Simulation summary

compound; space group; case; measured; method; remark; result
monoclinic HfO2; P21/c; -; formation enthalpy = -1144.7 kJ/mol (monoclinic, 298 K); RPBE; doubtful: it includes the strain energy of another functional's geometry; energy of formation -3.36 eV per atom
MgZn5O6; R3; neutral O vacancy (site 4 of 4), 24-atom cell, from the pure elements; -; PBEsol; -; defect formation energy 3.91 eV